tetragonal ordered Mg₀.₇₅Zn₀.₂₅O (I4/mmm)
functional: r2SCAN, averaged at 300 K
average hole effective mass: 0.86 m_e